First-principles data

Calculations on the etch step (*Ge)2(*GeH)SiH + HCl(g) → (*Ge)2SiHCl + *GeH2 (HCl breaking the Si-Ge dimer bond; Ge in place of three of the site's Si neighbours) on Si(100)-(2×1):H with one H on each dimer atom (1.18 nm^2 surface supercell) with HSE06-D3(BJ)//r2SCAN+rVV10 (remark: not checked against measurements) yield an adsorption energy of the reactant in the initial state, negative when bound of -0.16 eV and a reaction energy ΔEr from the isolated reactants to the product of -0.83 eV.
With r2SCAN+rVV10, we obtain for the etch step (*O)TiF3 + HF(g) → *OH + TiF4(g) (HF breaking the last Ti-O back bond; once the site has reacted with 2 HF; Ti in place of the reacting Si atom; the site also has a dative bond to *OH) on α-cristobalite SiO2 cut along the (101) plane and hydroxylated to 4.9 Q³ Si–OH groups per nm² (supercell cross-section 1.63 nm²) (remark: not checked against measurements) an energy of adsorption before reaction (negative = favourable) of -0.58 eV, a reaction energy ΔEr (free reactants → free products) of 0.46 eV, an energy of reaction for the most favourable site examined, with reactants and products at infinite separation of 0.28 eV and a reaction energy ΔEr (free reactants to adsorbed products, desorption excluded) of -0.21 eV.